crystal; system; functional; remark; nuclear quadrupole coupling constant C_Q of ⁷¹Ga [MHz]; quadrupolar asymmetry parameter ηQ
InGaZnO4 with an amorphous structure; "Ga atom (bonded to 5 O; 3.04 Å from the defect) at an O vacancy holding one H (charge -1; as H on metal; the missing O was bonded to 1 In, 1 Ga and 1 Zn; nearest metals In at 1.5 Å, Ga at 1.6 Å, Ga at 2.6 Å, Ga at 3.5 Å and Ga at 3.6 Å)"; r2SCAN; "such values missed their lab check; a learned potential made the glass; the structure isn't a minimum in HSE06; metals trap two of the electrons, and in HSE06 such forms are almost never as stable as charge +1"; 9.6; 0.65